Simulation summary

compound	symmetry	case	theory	result
HfZr3N4	R-3m	-	r2SCAN, with independent particles	k_film(365 nm) 0.64; film n at 365 nm 0.86
KIr2O6	P-31m, no. 162	(10-12) facet	r²SCAN	E_surf 0.49 J m⁻²
Sc2Se3	Fddd	-	r2SCAN+rVV10	max. principal κ_L (300 K, BTE, r2SCAN) 4.79 W/m·K
Zr3Co3Tl	Cmcm	-	PBEsol	magnetic moment 0.00 μB per atom
dinickel boride	I4/mcm, no. 140	-	isotropic Eliashberg theory in r2SCAN	T_c from the isotropic Eliashberg equations using r2SCAN with any SOC correction applied 0.0 K
SrBiSe2F	P4/nmm, no. 129	-	optB86b-vdW	ΔH_f -1.84 eV atom⁻¹
AgZn2InTe4	I-42m	-	HSE06	calculated minimum vertical gap between the valence and conduction bands 1.53 eV
Y2Rh3In5	Cmc21, no. 36	-	r2SCAN+rVV10	magnetic moment 0.00 μB per atom